When CuIr2Si (space group #225) is calculated with DFT-r2SCAN, the interband ε2 at 3 eV is 10 and the interband ε2 at 5 eV is 9.8.
When Zn2Hf3Mg2 (space group #65) is calculated with DFT-r2SCAN, the interband ε2 at 3 eV is 13 and the interband ε2 at 5 eV is 4.9.
When AuPdV (space group #107) is calculated with DFT-r2SCAN, the interband ε2 at 3 eV is 17 and the interband ε2 at 5 eV is 6.3.
We ran DFT-r2SCAN on Zr4RuCu (space group Cmmm) and found that its interband ε2 at 0.5 eV is 64, its interband ε2 at 0.75 eV is 57, its interband ε2 at 1 eV is 47, its interband ε2 at 1.25 eV is 47, its interband ε2 at 1.5 eV is 35 and its interband ε2 at 2 eV is 26.
When CuPtLa2 (space group #11) is calculated with DFT-r2SCAN, the interband ε2 at 0.5 eV is 59, the interband ε2 at 0.75 eV is 35, the interband ε2 at 1 eV is 29, the interband ε2 at 1.25 eV is 23, the interband ε2 at 1.5 eV is 17 and the interband ε2 at 2 eV is 11.
When Y5RuRh4 (space group P4/mmm) is calculated with DFT-r2SCAN, the interband ε2 at 3 eV is 9.5 and the interband ε2 at 5 eV is 9.7.
When Pt2Sr2Si (space group #15) is calculated with DFT-r2SCAN, the interband ε2 at 3 eV is 8.2 and the interband ε2 at 5 eV is 6.9.
When CuRuSc2 (space group #225) is calculated with DFT-r2SCAN, the interband ε2 at 3 eV is 12 and the interband ε2 at 5 eV is 9.4.